Relaxed structures from a DFT study of an Al vacancy near the interface of pseudomorphic Al0.25Ga0.75N on GaN(0001)

They can include metastable forms and reference structures, such as a clean host or a free molecule. Learned potentials proposed many of the starting structures, and made any amorphous part.

A periodic cell (Al19Ga140N160, charge +3), relaxed in r2SCAN:
319
Lattice="12.7344 0 0 0 11.0283 0 0 0 25.7721" pbc="T T T"
N 0.003 1.841 0.72
N 3.184 1.839 0.674
N 6.367 1.841 0.718
N 9.553 1.839 0.674
N 1.592 4.595 0.719
N 4.777 4.595 0.719
N 7.958 4.595 0.719
N 11.146 4.595 0.719
N 0.001 7.356 0.673
N 3.185 7.357 0.719
N 6.368 7.354 0.674
N 9.552 7.356 0.721
N 1.595 10.112 0.719
N 4.774 10.111 0.718
N 7.961 10.11 0.719
N 11.143 10.111 0.72
Ga 1.598 0.924 1.347
Ga 4.77 0.924 1.345
Ga 7.964 0.923 1.343
Ga 11.138 0.924 1.345
Ga 3.184 3.671 1.345
Ga 9.551 3.671 1.343
Ga 1.587 6.439 1.341
Ga 4.781 6.438 1.343
Ga 7.954 6.438 1.344
Ga 11.148 6.438 1.342
Ga 0.001 9.187 1.345
Ga 6.367 9.186 1.343
Ga 0 3.677 1.356
Ga 6.367 3.677 1.354
Ga 3.184 9.193 1.356
Ga 9.55 9.192 1.355
N 1.588 0.924 3.307
N 4.767 0.924 3.303
N 7.954 0.924 3.299
N 11.135 0.925 3.304
N 3.179 3.677 3.302
N 6.362 3.679 3.305
N 9.543 3.678 3.299
N 12.728 3.679 3.309
N 1.585 6.439 3.297
N 4.772 6.439 3.299
N 7.951 6.438 3.3
N 11.138 6.439 3.298
N 3.178 9.196 3.31
N 6.362 9.193 3.3
N 9.544 9.195 3.308
N 12.73 9.194 3.303
Ga 3.178 1.842 3.936
Ga 6.362 1.842 3.928
Ga 9.541 1.843 3.932
Ga 12.728 1.841 3.932
Ga 1.587 4.601 3.924
Ga 4.772 4.6 3.927
Ga 7.952 4.6 3.929
Ga 11.133 4.6 3.925
Ga 3.179 7.355 3.926
Ga 6.362 7.358 3.933
Ga 9.543 7.355 3.928
Ga 12.728 7.355 3.928
Ga 1.586 10.114 3.934
Ga 4.772 10.114 3.929
Ga 7.951 10.115 3.931
Ga 11.135 10.113 3.926
N 3.171 1.844 5.905
N 6.355 1.844 5.891
N 9.533 1.844 5.894
N 12.722 1.842 5.904
N 1.581 4.605 5.886
N 4.769 4.602 5.889
N 7.945 4.6 5.892
N 11.126 4.602 5.887
N 3.175 7.358 5.889
N 6.357 7.362 5.894
N 9.537 7.358 5.889
N 12.722 7.357 5.889
N 1.582 10.117 5.907
N 4.767 10.116 5.893
N 7.945 10.118 5.896
N 11.128 10.114 5.891
Ga 1.58 0.927 6.516
Ga 4.77 0.923 6.51
Ga 7.94 0.926 6.521
Ga 11.119 0.923 6.504
Ga 3.174 3.693 6.503
Ga 6.356 3.679 6.519
Ga 9.535 3.684 6.513
Ga 12.72 3.692 6.5
Ga 1.581 6.443 6.508
Ga 4.767 6.439 6.511
Ga 7.946 6.438 6.514
Ga 11.127 6.44 6.509
Ga 3.182 9.192 6.51
Ga 6.356 9.197 6.52
Ga 9.534 9.195 6.511
Ga 12.716 9.192 6.503
N 1.573 0.93 8.529
N 4.763 0.924 8.483
N 7.928 0.928 8.494
N 11.107 0.923 8.478
N 3.17 3.7 8.468
N 6.35 3.673 8.489
N 9.53 3.683 8.48
N 12.712 3.697 8.471
N 1.577 6.446 8.472
N 4.764 6.442 8.474
N 7.941 6.439 8.479
N 11.122 6.443 8.475
N 3.181 9.193 8.49
N 6.347 9.203 8.491
N 9.53 9.199 8.48
N 12.71 9.193 8.477
Ga 12.676 1.869 9.04
Ga 1.576 10.078 9.048
Ga 6.341 1.843 9.127
Ga 3.201 1.879 9.054
Ga 9.515 1.851 9.1
Ga 1.577 4.612 9.092
Ga 4.767 4.61 9.103
Ga 7.938 4.603 9.104
Ga 11.112 4.611 9.093
Ga 3.175 7.345 9.099
Ga 12.716 7.35 9.092
Ga 6.353 7.36 9.1
Ga 9.529 7.359 9.096
Ga 4.766 10.124 9.116
Ga 7.941 10.118 9.105
Ga 11.117 10.113 9.093
N 1.565 4.612 11.047
N 6.301 1.828 11.126
N 9.511 1.845 11.071
N 3.164 1.879 11.066
N 12.684 1.857 11.07
N 4.763 4.606 11.055
N 7.936 4.599 11.073
N 11.112 4.605 11.063
N 3.17 7.351 11.069
N 6.353 7.367 11.063
N 9.53 7.36 11.064
N 12.716 7.362 11.059
N 1.575 10.102 11.082
N 4.755 10.142 11.111
N 7.94 10.122 11.075
N 11.125 10.119 11.068
Ga 1.569 0.941 11.266
Ga 4.69 0.943 11.742
Ga 7.918 0.924 11.704
Ga 11.091 0.919 11.67
Ga 3.162 3.727 11.745
Ga 6.339 3.687 11.694
Ga 9.523 3.686 11.694
Ga 12.716 3.715 11.656
Ga 1.572 6.44 11.693
Ga 4.773 6.434 11.695
Ga 7.94 6.439 11.69
Ga 11.118 6.445 11.677
Ga 3.185 9.176 11.67
Ga 6.359 9.195 11.692
Ga 9.526 9.193 11.683
Ga 12.699 9.187 11.672
N 11.074 0.934 13.65
N 12.72 3.714 13.618
N 3.175 3.799 13.62
N 11.148 6.466 13.649
N 3.204 9.162 13.633
N 9.546 9.203 13.641
N 7.931 0.939 13.678
N 9.537 3.642 13.667
N 6.354 3.675 13.653
N 1.529 6.484 13.664
N 4.836 6.473 13.662
N 7.931 6.452 13.659
N 6.379 9.163 13.665
N 12.711 9.166 13.653
N 4.604 0.946 13.858
Ga 4.746 4.588 14.249
Al 9.48 1.849 14.267
Ga 6.365 1.887 14.346
Ga 1.624 4.595 14.251
Ga 7.945 4.606 14.284
Ga 11.094 4.643 14.278
Ga 3.2 7.27 14.271
Al 6.386 7.346 14.266
Al 12.699 7.322 14.263
Ga 9.533 7.364 14.283
Ga 4.798 9.989 14.34
Ga 7.96 10.114 14.296
Ga 11.118 10.108 14.298
Ga 12.413 2.04 14.36
Ga 1.604 9.752 14.377
N 3.374 1.225 14.495
N 3.352 1.409 15.758
N 9.583 1.836 16.155
N 0.031 1.873 16.203
N 1.564 4.58 16.226
N 4.838 4.574 16.23
N 7.945 4.572 16.239
N 11.19 4.57 16.228
N 6.4 7.338 16.16
N 3.196 7.37 16.231
N 9.563 7.384 16.237
N 12.729 7.351 16.155
N 1.63 10.043 16.235
N 8.012 10.089 16.246
N 11.123 10.089 16.24
N 6.429 1.879 16.273
N 4.789 10.022 16.262
Ga 1.59 0.874 16.769
Ga 4.934 0.838 16.862
Ga 8.02 0.91 16.877
Ga 11.129 0.899 16.876
Al 0.014 3.698 16.862
Al 6.399 3.681 16.871
Ga 9.563 3.668 16.858
Ga 3.205 3.957 16.915
Ga 7.979 6.423 16.863
Ga 11.145 6.429 16.863
Ga 1.575 6.469 16.856
Ga 4.824 6.462 16.857
Ga 6.429 9.142 16.88
Al 3.223 9.151 16.881
Al 9.561 9.177 16.858
Ga 12.702 9.156 16.884
N 1.666 0.943 18.703
N 0.014 3.67 18.727
N 6.387 3.675 18.745
N 3.2 9.18 18.741
N 9.57 9.186 18.737
N 4.762 0.932 18.768
N 8.018 0.932 18.813
N 11.136 0.936 18.8
N 3.201 3.635 18.776
N 9.569 3.633 18.801
N 1.571 6.447 18.797
N 4.824 6.448 18.801
N 7.943 6.447 18.807
N 11.191 6.447 18.803
N 6.39 9.145 18.815
N 0.016 9.15 18.808
Ga 0.027 1.842 19.408
Al 3.208 1.829 19.39
Ga 6.397 1.846 19.429
Al 9.572 1.84 19.431
Ga 1.579 4.594 19.437
Ga 4.824 4.596 19.441
Ga 7.977 4.591 19.433
Ga 11.156 4.589 19.429
Al 0.011 7.346 19.43
Ga 3.198 7.347 19.436
Al 6.389 7.345 19.432
Ga 9.565 7.355 19.432
Ga 1.619 10.104 19.411
Ga 4.791 10.091 19.43
Ga 7.989 10.1 19.439
Ga 11.147 10.1 19.437
N 3.196 1.835 21.266
N 9.568 1.836 21.303
N 0.023 1.87 21.347
N 6.378 7.347 21.306
N 0.014 7.35 21.302
N 1.638 10.097 21.349
N 6.379 1.871 21.366
N 1.573 4.572 21.365
N 4.818 4.572 21.37
N 7.94 4.572 21.374
N 11.19 4.573 21.369
N 3.195 7.387 21.371
N 9.564 7.387 21.373
N 4.755 10.09 21.364
N 8.006 10.087 21.377
N 11.123 10.089 21.372
Ga 1.616 0.923 21.984
Ga 4.779 0.922 21.984
Ga 7.981 0.92 21.991
Ga 11.153 0.921 21.987
Al 0.011 3.67 21.984
Ga 3.195 3.66 21.986
Al 6.382 3.672 21.989
Ga 9.564 3.666 21.993
Ga 1.596 6.437 21.994
Ga 4.794 6.437 21.995
Ga 7.965 6.434 21.994
Ga 11.161 6.435 21.992
Ga 0.014 9.182 21.986
Al 3.194 9.191 21.982
Ga 6.38 9.179 21.992
Al 9.563 9.186 21.993
N 1.636 0.939 23.926
N 4.745 0.94 23.927
N 8.001 0.939 23.934
N 11.119 0.94 23.931
N 3.19 3.632 23.928
N 9.559 3.636 23.936
N 0.008 3.672 23.866
N 6.373 3.675 23.87
N 1.564 6.45 23.935
N 4.816 6.452 23.936
N 7.931 6.453 23.937
N 11.185 6.452 23.935
N 0.01 9.151 23.93
N 3.189 9.191 23.865
N 6.372 9.15 23.935
N 9.559 9.19 23.875
Ga 0.009 1.842 24.546
Ga 6.373 1.842 24.544
Ga 1.594 4.59 24.544
Ga 4.785 4.591 24.545
Ga 7.961 4.592 24.546
Ga 11.155 4.591 24.545
Ga 3.19 7.358 24.545
Ga 9.558 7.356 24.547
Ga 1.603 10.107 24.544
Ga 4.776 10.107 24.543
Ga 7.97 10.107 24.545
Ga 11.147 10.107 24.545
Al 3.19 1.837 24.553
Al 9.559 1.838 24.552
Al 0.006 7.353 24.552
Al 6.373 7.352 24.554

A periodic cell (Al19Ga140N160, charge +4, net moment 1 μB), relaxed in r2SCAN:
319
Lattice="12.7344 0 0 0 11.0283 0 0 0 25.7721" pbc="T T T"
N 0.003 1.841 0.719
N 3.185 1.839 0.675
N 6.368 1.841 0.715
N 9.553 1.84 0.673
N 1.592 4.595 0.718
N 4.777 4.595 0.716
N 7.959 4.596 0.715
N 11.147 4.596 0.718
N 0.002 7.355 0.674
N 3.185 7.357 0.717
N 6.369 7.354 0.671
N 9.552 7.356 0.716
N 1.595 10.111 0.719
N 4.775 10.111 0.717
N 7.962 10.11 0.716
N 11.143 10.111 0.719
Ga 1.601 0.924 1.346
Ga 4.773 0.924 1.342
Ga 7.967 0.923 1.339
Ga 11.141 0.924 1.343
Ga 3.187 3.671 1.343
Ga 9.553 3.672 1.34
Ga 1.59 6.438 1.34
Ga 4.785 6.438 1.339
Ga 7.957 6.438 1.34
Ga 11.151 6.438 1.341
Ga 0.004 9.186 1.344
Ga 6.371 9.185 1.339
Ga 0.003 3.677 1.355
Ga 6.371 3.678 1.35
Ga 3.187 9.192 1.354
Ga 9.554 9.192 1.352
N 1.592 0.922 3.303
N 4.772 0.923 3.298
N 7.96 0.922 3.293
N 11.141 0.924 3.3
N 3.183 3.675 3.298
N 6.367 3.679 3.299
N 9.549 3.677 3.294
N 12.733 3.677 3.306
N 1.589 6.437 3.295
N 4.777 6.437 3.293
N 7.956 6.437 3.294
N 11.143 6.437 3.295
N 0 9.191 3.3
N 3.181 9.193 3.306
N 6.367 9.19 3.293
N 9.549 9.193 3.302
Ga 3.18 1.84 3.939
Ga 6.365 1.841 3.929
Ga 9.545 1.842 3.933
Ga 12.731 1.84 3.937
Ga 1.589 4.599 3.93
Ga 4.773 4.599 3.929
Ga 7.955 4.599 3.931
Ga 11.135 4.599 3.93
Ga 3.181 7.352 3.93
Ga 6.364 7.355 3.935
Ga 9.546 7.354 3.931
Ga 12.73 7.353 3.934
Ga 1.588 10.113 3.937
Ga 4.774 10.112 3.93
Ga 7.954 10.113 3.931
Ga 11.138 10.112 3.93
N 0 1.84 5.901
N 3.182 1.84 5.899
N 6.368 1.841 5.882
N 9.546 1.841 5.887
N 1.591 4.6 5.885
N 4.777 4.599 5.882
N 7.957 4.598 5.885
N 11.138 4.599 5.885
N 3.184 7.352 5.885
N 6.366 7.355 5.886
N 9.548 7.355 5.885
N 12.733 7.352 5.888
N 1.591 10.113 5.901
N 4.777 10.11 5.884
N 7.956 10.113 5.885
N 11.139 10.111 5.886
Ga 1.593 0.922 6.523
Ga 4.785 0.918 6.51
Ga 7.957 0.921 6.519
Ga 11.134 0.919 6.51
Ga 3.187 3.687 6.51
Ga 6.369 3.678 6.52
Ga 9.548 3.68 6.518
Ga 12.733 3.688 6.51
Ga 1.594 6.437 6.518
Ga 4.779 6.434 6.519
Ga 7.958 6.434 6.519
Ga 11.139 6.436 6.517
Ga 3.193 9.187 6.512
Ga 6.37 9.191 6.52
Ga 9.546 9.191 6.517
Ga 12.727 9.188 6.51
N 1.592 0.923 8.524
N 4.785 0.917 8.468
N 7.953 0.92 8.476
N 11.127 0.918 8.474
N 3.186 3.692 8.467
N 6.365 3.676 8.477
N 9.546 3.679 8.475
N 12.73 3.692 8.475
N 1.591 6.436 8.477
N 4.777 6.435 8.475
N 7.956 6.435 8.474
N 11.136 6.437 8.475
N 3.193 9.184 8.477
N 6.365 9.193 8.476
N 9.545 9.193 8.477
N 12.723 9.185 8.475
Ga 12.695 1.862 9.048
Ga 1.591 10.07 9.05
Ga 6.369 1.842 9.113
Ga 9.533 1.844 9.101
Ga 3.227 1.867 9.057
Ga 1.596 4.602 9.106
Ga 4.781 4.602 9.111
Ga 7.954 4.6 9.106
Ga 11.128 4.604 9.1
Ga 3.188 7.342 9.105
Ga 12.729 7.343 9.099
Ga 6.367 7.356 9.105
Ga 9.542 7.354 9.103
Ga 4.783 10.114 9.11
Ga 7.952 10.113 9.107
Ga 11.131 10.108 9.099
N 6.355 1.838 11.071
N 9.543 1.841 11.063
N 12.713 1.848 11.072
N 3.203 1.856 11.055
N 1.594 4.596 11.066
N 4.771 4.593 11.066
N 7.959 4.599 11.066
N 11.135 4.598 11.066
N 3.183 7.347 11.071
N 6.366 7.356 11.061
N 9.546 7.355 11.064
N 12.733 7.353 11.063
N 1.588 10.092 11.074
N 4.774 10.12 11.071
N 7.953 10.114 11.068
N 11.141 10.113 11.069
Ga 1.602 0.93 11.253
Ga 4.768 0.926 11.746
Ga 7.944 0.921 11.696
Ga 11.116 0.914 11.673
Ga 0 3.704 11.665
Ga 3.187 3.681 11.743
Ga 6.366 3.678 11.688
Ga 9.541 3.68 11.693
Ga 1.592 6.434 11.697
Ga 4.785 6.427 11.695
Ga 7.953 6.436 11.696
Ga 11.131 6.439 11.682
Ga 3.207 9.181 11.668
Ga 6.367 9.189 11.7
Ga 9.536 9.19 11.685
Ga 12.714 9.18 11.674
N 0.002 3.705 13.631
N 6.379 3.68 13.643
N 3.205 9.184 13.633
N 9.552 9.198 13.641
N 4.822 0.89 13.671
N 7.986 0.934 13.661
N 11.099 0.929 13.656
N 9.554 3.641 13.665
N 3.187 3.755 13.654
N 1.549 6.471 13.67
N 4.829 6.456 13.662
N 7.934 6.451 13.662
N 11.156 6.46 13.652
N 6.375 9.145 13.666
N 12.712 9.155 13.657
Al 9.495 1.849 14.262
Ga 6.355 1.851 14.268
Ga 1.619 4.602 14.274
Ga 4.785 4.581 14.261
Ga 7.955 4.604 14.28
Ga 11.1 4.641 14.282
Ga 3.216 7.294 14.275
Al 12.706 7.313 14.263
Al 6.381 7.352 14.262
Ga 9.533 7.363 14.28
Ga 4.802 10.118 14.279
Ga 7.951 10.113 14.274
Ga 11.117 10.103 14.298
Ga 12.423 2.034 14.375
Ga 1.602 9.74 14.377
N 3.071 1.721 14.71
N 3.233 1.815 15.883
N 9.559 1.847 16.155
N 6.384 1.885 16.237
N 12.728 1.884 16.233
N 1.557 4.585 16.239
N 4.823 4.583 16.235
N 7.934 4.578 16.238
N 11.181 4.577 16.233
N 6.38 7.35 16.161
N 3.187 7.393 16.234
N 9.554 7.389 16.237
N 12.728 7.354 16.156
N 1.623 10.077 16.236
N 4.751 10.081 16.242
N 7.994 10.097 16.236
N 11.111 10.096 16.245
Ga 1.422 0.821 16.901
Ga 4.963 0.824 16.901
Ga 7.99 0.919 16.856
Ga 11.08 0.904 16.885
Al 0.001 3.715 16.878
Al 6.384 3.685 16.857
Ga 9.549 3.679 16.859
Ga 3.197 3.896 16.906
Ga 7.962 6.432 16.856
Ga 11.134 6.436 16.861
Ga 1.578 6.47 16.859
Ga 4.807 6.463 16.855
Ga 12.681 9.147 16.886
Al 3.219 9.175 16.877
Ga 6.4 9.16 16.857
Al 9.54 9.183 16.852
N 0.002 3.678 18.743
N 6.373 3.679 18.737
N 3.185 9.19 18.742
N 9.554 9.194 18.735
N 1.63 0.941 18.772
N 4.741 0.942 18.785
N 7.996 0.941 18.801
N 11.115 0.94 18.81
N 3.186 3.635 18.786
N 9.556 3.64 18.803
N 1.561 6.453 18.802
N 4.81 6.453 18.801
N 7.93 6.455 18.804
N 11.179 6.455 18.804
N 0.003 9.155 18.811
N 6.369 9.155 18.803
Al 3.192 1.841 19.41
Al 9.548 1.846 19.428
Ga 6.386 1.86 19.433
Ga 12.72 1.861 19.441
Ga 1.575 4.601 19.439
Ga 4.807 4.6 19.434
Ga 7.961 4.599 19.425
Ga 11.14 4.599 19.431
Al 12.733 7.347 19.43
Ga 3.188 7.351 19.432
Al 6.375 7.353 19.422
Ga 9.551 7.362 19.425
Ga 1.604 10.086 19.441
Ga 4.776 10.092 19.436
Ga 7.97 10.107 19.426
Ga 11.129 10.103 19.438
N 3.183 1.839 21.281
N 9.554 1.84 21.304
N 0.004 7.354 21.305
N 6.368 7.354 21.301
N 0.006 1.876 21.371
N 6.367 1.877 21.369
N 1.563 4.577 21.371
N 4.808 4.576 21.37
N 7.929 4.577 21.371
N 11.178 4.578 21.373
N 3.185 7.392 21.372
N 9.554 7.392 21.371
N 1.627 10.096 21.37
N 4.744 10.094 21.37
N 7.994 10.093 21.371
N 11.113 10.092 21.375
Ga 1.603 0.926 21.99
Ga 4.77 0.926 21.985
Ga 7.969 0.923 21.987
Ga 11.135 0.924 21.991
Al 0.001 3.68 21.988
Ga 3.187 3.668 21.986
Al 6.372 3.679 21.985
Ga 9.552 3.671 21.987
Ga 1.587 6.441 21.991
Ga 4.786 6.441 21.987
Ga 7.955 6.439 21.984
Ga 11.149 6.44 21.988
Ga -0.001 9.183 21.991
Al 3.187 9.191 21.988
Ga 6.372 9.183 21.986
Al 9.551 9.19 21.986
N 1.628 0.942 23.933
N 4.739 0.942 23.931
N 7.994 0.942 23.934
N 11.11 0.942 23.936
N 3.184 3.636 23.931
N 9.552 3.639 23.935
N 0.002 3.677 23.872
N 6.367 3.678 23.87
N 1.558 6.454 23.936
N 4.81 6.454 23.934
N 7.925 6.456 23.933
N 11.178 6.455 23.935
N 0.002 9.153 23.936
N 3.184 9.193 23.872
N 6.367 9.153 23.933
N 9.552 9.193 23.872
Ga 0.001 1.845 24.542
Ga 6.367 1.845 24.537
Al 9.551 1.841 24.547
Ga 1.589 4.594 24.54
Ga 4.78 4.594 24.538
Ga 7.956 4.596 24.537
Ga 11.147 4.595 24.539
Al 0 7.354 24.549
Ga 3.185 7.358 24.54
Al 6.368 7.354 24.545
Ga 9.551 7.359 24.538
Ga 1.597 10.109 24.541
Ga 4.772 10.11 24.538
Ga 7.963 10.109 24.538
Ga 11.139 10.109 24.541
Al 3.184 1.84 24.55

A periodic cell (Al19Ga140N160, charge +4, net moment 1 μB), relaxed in r2SCAN:
319
Lattice="12.7344 0 0 0 11.0283 0 0 0 25.7721" pbc="T T T"
N 0.004 1.839 0.723
N 3.185 1.837 0.679
N 6.368 1.838 0.723
N 9.554 1.837 0.678
N 1.593 4.592 0.722
N 4.777 4.593 0.722
N 7.959 4.593 0.723
N 11.148 4.593 0.722
N 0.003 7.353 0.677
N 3.185 7.354 0.723
N 6.369 7.351 0.677
N 9.553 7.353 0.723
N 1.596 10.109 0.725
N 4.774 10.108 0.724
N 7.963 10.107 0.723
N 11.144 10.108 0.723
Ga 1.599 0.921 1.349
Ga 4.772 0.921 1.348
Ga 7.966 0.921 1.344
Ga 11.14 0.921 1.346
Ga 3.185 3.668 1.347
Ga 9.553 3.669 1.344
Ga 1.588 6.435 1.343
Ga 4.782 6.435 1.344
Ga 7.955 6.435 1.345
Ga 11.15 6.435 1.344
Ga 0.002 9.183 1.346
Ga 6.369 9.182 1.344
Ga 0.002 3.674 1.358
Ga 6.369 3.675 1.356
Ga 3.185 9.189 1.359
Ga 9.553 9.188 1.355
N 1.594 0.913 3.311
N 4.773 0.914 3.307
N 7.96 0.914 3.301
N 11.143 0.915 3.305
N 0 3.668 3.314
N 3.183 3.666 3.307
N 6.367 3.67 3.308
N 9.55 3.668 3.301
N 1.59 6.426 3.302
N 4.777 6.427 3.301
N 7.957 6.427 3.302
N 11.144 6.427 3.302
N 0.001 9.181 3.306
N 3.182 9.182 3.315
N 6.367 9.18 3.301
N 9.551 9.183 3.307
Ga 0 1.831 3.931
Ga 3.184 1.831 3.935
Ga 6.369 1.832 3.925
Ga 9.549 1.833 3.926
Ga 1.593 4.589 3.926
Ga 4.776 4.589 3.925
Ga 7.959 4.589 3.926
Ga 11.139 4.589 3.925
Ga 0 7.342 3.928
Ga 3.184 7.34 3.926
Ga 6.367 7.343 3.93
Ga 9.55 7.344 3.925
Ga 1.591 10.102 3.93
Ga 4.779 10.101 3.924
Ga 7.958 10.102 3.923
Ga 11.142 10.102 3.923
N 0 1.827 5.909
N 3.181 1.825 5.911
N 6.368 1.829 5.892
N 9.548 1.828 5.89
N 1.591 4.584 5.894
N 4.774 4.582 5.892
N 7.955 4.583 5.892
N 11.138 4.584 5.892
N -0.001 7.336 5.894
N 3.183 7.332 5.895
N 6.364 7.336 5.894
N 9.547 7.339 5.889
N 1.59 10.098 5.907
N 4.777 10.094 5.891
N 7.957 10.097 5.888
N 11.139 10.096 5.89
Ga 1.59 0.906 6.508
Ga 4.785 0.902 6.496
Ga 7.958 0.904 6.502
Ga 11.132 0.903 6.497
Ga 3.184 3.673 6.502
Ga 6.364 3.667 6.51
Ga 9.545 3.665 6.506
Ga 12.73 3.675 6.502
Ga 1.59 6.42 6.511
Ga 4.777 6.416 6.513
Ga 7.957 6.419 6.508
Ga 11.135 6.421 6.505
Ga 3.19 9.169 6.494
Ga 6.371 9.172 6.503
Ga 9.545 9.176 6.504
Ga 12.724 9.171 6.496
N 1.589 0.9 8.537
N 4.787 0.894 8.474
N 7.958 0.899 8.473
N 11.128 0.899 8.475
N 3.18 3.668 8.484
N 6.357 3.664 8.489
N 9.542 3.66 8.478
N 12.73 3.676 8.487
N 1.589 6.41 8.49
N 4.774 6.404 8.491
N 7.955 6.415 8.478
N 11.133 6.419 8.477
N 3.19 9.158 8.473
N 6.37 9.165 8.473
N 9.546 9.174 8.476
N 12.72 9.163 8.475
Ga 3.222 1.837 9.031
Ga 12.692 1.844 9.036
Ga 1.589 10.043 9.03
Ga 6.38 1.825 9.082
Ga 9.537 1.826 9.086
Ga 1.594 4.579 9.104
Ga 4.77 4.575 9.115
Ga 7.953 4.583 9.095
Ga 11.122 4.588 9.088
Ga 3.187 7.319 9.092
Ga 6.367 7.329 9.093
Ga 9.54 7.337 9.09
Ga 12.723 7.323 9.086
Ga 4.785 10.079 9.073
Ga 7.955 10.091 9.089
Ga 11.13 10.089 9.084
N 4.779 10.073 11.046
N 3.202 1.807 11.072
N 6.372 1.822 11.053
N 9.547 1.824 11.059
N 12.715 1.832 11.076
N 4.735 4.546 11.121
N 1.602 4.562 11.106
N 7.947 4.578 11.07
N 11.128 4.583 11.065
N 3.182 7.321 11.072
N 6.356 7.318 11.065
N 9.54 7.336 11.063
N 12.73 7.327 11.062
N 1.588 10.059 11.067
N 7.951 10.091 11.063
N 11.141 10.095 11.064
Ga 1.586 0.89 11.24
Ga 4.798 0.878 11.634
Ga 3.204 9.156 11.649
Ga 7.957 0.897 11.675
Ga 11.118 0.896 11.665
Ga 3.16 3.608 11.722
Ga 6.364 3.654 11.684
Ga 9.535 3.661 11.682
Ga 12.715 3.684 11.662
Ga 1.588 6.42 11.679
Ga 4.774 6.401 11.692
Ga 7.953 6.414 11.69
Ga 11.124 6.423 11.676
Ga 6.373 9.154 11.679
Ga 9.539 9.171 11.674
Ga 12.71 9.159 11.66
N 5.002 0.773 13.562
N 11.104 0.926 13.648
N 6.357 3.662 13.65
N 12.713 3.711 13.628
N 11.153 6.458 13.65
N 12.717 9.149 13.644
N 3.206 9.165 13.62
N 9.555 9.19 13.634
N 7.998 0.916 13.652
N 9.54 3.63 13.659
N 4.799 6.401 13.671
N 7.928 6.436 13.661
N 1.558 6.458 13.661
N 6.378 9.114 13.655
N 3.134 3.514 13.842
Al 9.509 1.84 14.262
Ga 6.418 1.851 14.285
Ga 7.958 4.597 14.287
Ga 11.072 4.642 14.285
Ga 1.489 4.67 14.338
Ga 3.211 7.293 14.294
Al 6.377 7.322 14.266
Al 12.694 7.325 14.265
Ga 9.53 7.359 14.281
Ga 4.804 10.043 14.287
Ga 7.959 10.092 14.273
Ga 11.12 10.101 14.294
Ga 12.426 2.03 14.379
Ga 4.829 4.584 14.351
Ga 1.601 9.742 14.368
N 2.767 2.318 14.475
N 2.913 2.194 15.732
N 6.381 1.898 16.233
N 9.561 1.855 16.151
N 12.709 1.906 16.232
N 7.932 4.581 16.238
N 11.169 4.597 16.23
N 3.188 7.416 16.237
N 6.377 7.357 16.157
N 9.549 7.399 16.233
N 12.729 7.387 16.15
N 1.637 10.117 16.208
N 4.751 10.094 16.23
N 7.993 10.105 16.231
N 11.109 10.109 16.235
N 1.528 4.646 16.253
N 4.84 4.624 16.272
Ga 1.544 0.93 16.785
Ga 5.048 0.784 16.947
Ga 8.018 0.923 16.868
Ga 11.102 0.917 16.888
Al 6.388 3.703 16.884
Ga 9.55 3.687 16.869
Al 12.717 3.732 16.887
Ga 3.193 3.853 16.868
Ga 7.965 6.438 16.864
Ga 1.571 6.507 16.882
Ga 4.804 6.486 16.886
Ga 11.137 6.458 16.866
Al 3.208 9.2 16.88
Ga 6.418 9.152 16.868
Al 9.548 9.191 16.855
Ga 12.693 9.192 16.883
N 1.653 0.969 18.707
N 0.002 3.695 18.742
N 6.377 3.69 18.749
N 3.188 9.207 18.736
N 9.557 9.205 18.732
N 4.755 0.951 18.789
N 8.001 0.952 18.802
N 11.12 0.952 18.807
N 3.189 3.653 18.767
N 9.558 3.651 18.805
N 1.563 6.474 18.809
N 4.811 6.472 18.815
N 7.931 6.465 18.804
N 11.183 6.47 18.802
N 0.01 9.175 18.801
N 6.372 9.166 18.802
Ga 0.009 1.865 19.42
Al 3.19 1.861 19.4
Al 9.56 1.857 19.437
Ga 1.583 4.613 19.437
Ga 4.797 4.611 19.439
Ga 7.967 4.611 19.442
Ga 11.146 4.612 19.441
Al 0.001 7.368 19.437
Ga 3.187 7.371 19.447
Al 6.379 7.362 19.438
Ga 9.555 7.374 19.434
Ga 1.607 10.128 19.42
Ga 7.977 10.116 19.44
Ga 11.135 10.117 19.442
Ga 6.401 1.878 19.456
Ga 4.775 10.092 19.455
N 3.189 1.848 21.27
N 9.557 1.848 21.306
N 0.006 7.366 21.305
N 6.372 7.363 21.308
N 0.015 1.883 21.353
N 6.372 1.884 21.378
N 1.568 4.586 21.366
N 4.81 4.585 21.369
N 7.932 4.586 21.377
N 11.181 4.587 21.374
N 3.187 7.404 21.377
N 9.556 7.4 21.372
N 1.631 10.111 21.353
N 4.748 10.102 21.375
N 7.997 10.1 21.374
N 11.115 10.1 21.373
Ga 1.608 0.937 21.992
Ga 4.77 0.936 21.995
Ga 7.976 0.929 22.003
Ga 11.144 0.933 21.993
Al 0.006 3.685 21.988
Ga 3.188 3.675 21.992
Al 6.373 3.689 21.998
Ga 9.556 3.678 22
Ga 1.588 6.448 21.999
Ga 4.787 6.449 21.999
Ga 7.959 6.447 21.999
Ga 11.154 6.449 21.998
Ga 0.006 9.195 21.994
Al 3.184 9.203 21.995
Ga 6.376 9.189 22.003
Al 9.556 9.198 21.996
N 1.632 0.945 23.931
N 4.742 0.945 23.933
N 7.997 0.944 23.94
N 11.115 0.945 23.934
N 3.187 3.638 23.932
N 9.555 3.641 23.939
N 0.005 3.679 23.869
N 6.37 3.681 23.875
N 1.561 6.456 23.938
N 4.812 6.457 23.938
N 7.928 6.458 23.939
N 11.182 6.458 23.938
N 0.007 9.157 23.934
N 3.185 9.197 23.873
N 6.369 9.156 23.94
N 9.555 9.196 23.876
Ga 0.005 1.848 24.549
Ga 6.37 1.848 24.55
Ga 1.591 4.595 24.548
Ga 4.782 4.596 24.55
Ga 11.152 4.597 24.549
Ga 3.186 7.362 24.549
Ga 11.143 10.112 24.549
Al 3.187 1.842 24.559
Al 9.556 1.842 24.557
Ga 7.959 4.597 24.55
Al 0.004 7.357 24.556
Al 6.37 7.355 24.558
Ga 9.555 7.361 24.551
Ga 1.599 10.113 24.552
Ga 4.773 10.112 24.551
Ga 7.967 10.111 24.552
